Calculated properties

Formula & Symmetry & System & Method & Vacuum work function [eV] \\
\hline
HfZrRuRh(110) slab & F-43m & thickness t = 9.1 Å & r²SCAN+rVV10+SOC & 4.29 \\
La$_2$PdAl$_2$(110) slab & C2/m & thickness t = 8.4 Å & r²SCAN+SOC & 3.26 \\